Calculated properties

amorphous SiO2 with 4.1 OH/nm², reaction O-[C3H9Si]* + Si(OH)(OtBu)3 → O-Si(OtBu)3* + [C3H9Si]OH (Si(OH)(OtBu)3 = tris(tert-butoxy)(hydroxy)silane) at a full inhibitor layer of (dimethylamino)trimethylsilane (bound by SiMe3(NMe2) + H* → SiC3H9* + C2H7N; 2.8 per nm²), 1.45 nm² cell, gas at 10 Pa by transition-state theory on ωB97M-V//r2SCAN+rVV10 (remark: not checked against measurements; from a constrained structure, not a true saddle; one patch of a glass that a learned potential made; the final products' energy is unknown; the slab has a lower form; with estimated vibrations) -> log10 of the net rate per site in s⁻¹, ignoring competing reactions (150 °C) -33.7, log10 of the net rate per site in s⁻¹, ignoring competing reactions (250 °C) -27.9, log10 of the net rate per site in s⁻¹, ignoring competing reactions (350 °C) -23.9
clean (111) surface of copper, reaction [CHO2]* + Ru(tmm)(CO)3 → [CHO2]Ru(tmm)(CO)2* + CO (Ru(tmm)(CO)3 = tricarbonyl(trimethylenemethane)ruthenium) at a full inhibitor layer of HCOOH (bound by HCOOH → CHO2* + ½ H2; 6.7 per nm²), 1.48 nm² cell, gas at 10 Pa by transition-state theory on optB88-vdW//r2SCAN+rVV10 (remark: not checked against measurements; an unconfirmed saddle; with estimated vibrations) -> log10 of the net rate per site in s⁻¹, ignoring competing reactions (150 °C) -13.8, log10 of the net rate per site in s⁻¹, ignoring competing reactions (250 °C) -11.4, log10 of the net rate per site in s⁻¹, ignoring competing reactions (350 °C) -9.7
amorphous HfO2 with 6.7 OH per nm², reaction O-H* + Hf(NMe2)4 → O-Hf(NMe2)3* + HNMe2 (Hf(NMe2)4 = tetrakis(dimethylamido)hafnium) at a full inhibitor layer of (dimethylamino)dimethyl(3,3,3-trifluoropropyl)silane (bound by SiMe2(C2H4CF3)(NMe2) + H* → SiC5H10F3* + C2H7N; 1.7 per nm²), 1.19 nm² cell, gas at 10 Pa by transition-state theory on optB88-vdW//r2SCAN+rVV10 (remark: not checked against measurements; a surface atom is drawn up, over an unknown barrier; from a constrained structure, not a true saddle; one patch of a glass that a learned potential made; the top may be a constrained point on the way into the layer; with estimated vibrations) -> log10 of the net rate per site in s⁻¹, ignoring competing reactions (150 °C) -5.5, log10 of the net rate per site in s⁻¹, ignoring competing reactions (250 °C) -5.6, log10 of the net rate per site in s⁻¹, ignoring competing reactions (350 °C) -5.6
clean (0001) surface of ruthenium, reaction HfCl4 → HfCl3* + Cl* at a full inhibitor layer of octylphosphonic acid (bound by OctPO3H2 → PC8H18O3* + ½ H2; 5.7 per nm²), 1.57 nm² cell, gas at 10 Pa by transition-state theory on r2SCAN+rVV10 (remark: not checked against measurements; from a constrained structure, not a true saddle; includes a rearrangement of the surface; the final products' energy is unknown; with estimated vibrations) -> log10 of the net rate per site in s⁻¹, ignoring competing reactions (150 °C) -37.4, log10 of the net rate per site in s⁻¹, ignoring competing reactions (250 °C) -30.4, log10 of the net rate per site in s⁻¹, ignoring competing reactions (350 °C) -25.6
clean (110) surface of tungsten, reaction Mo(C6H6)2 → C12H11Mo* + H* (by C-H scission) at a full inhibitor layer of aniline (bound by aniline → C6H6N* + ½ H2; 2.7 per nm²), 1.48 nm² cell, gas at 10 Pa by transition-state theory on rev-vdW-DF2//r2SCAN+rVV10 (remark: not checked against measurements; a structure isn't fully relaxed; assumes that the H is carried off; the inhibitors move aside, over an unknown barrier; with estimated vibrations) -> log10 of the net rate per site in s⁻¹, ignoring competing reactions (150 °C) -5.7, log10 of the net rate per site in s⁻¹, ignoring competing reactions (250 °C) -4.7, log10 of the net rate per site in s⁻¹, ignoring competing reactions (350 °C) -4.0
bare TiN(100), reaction [I]* + Ru(EtCp)2 → EtCp* + [I]Ru(EtCp)* (Ru(EtCp)2 = bis(ethylcyclopentadienyl)ruthenium) at a full inhibitor layer of iodoethane (bound by EtI → C2H5* + I*; 1.7 per nm²), less one molecule per cell,, 1.78 nm² cell, gas at 10 Pa by transition-state theory on r2SCAN+rVV10 (remark: not checked against measurements; the product can fall back, so it assumes a further step that takes 1 s; with estimated vibrations) -> log10 of the net rate per site in s⁻¹, ignoring competing reactions (150 °C) -12.9, log10 of the net rate per site in s⁻¹, ignoring competing reactions (250 °C) -10.9, log10 of the net rate per site in s⁻¹, ignoring competing reactions (350 °C) -11.2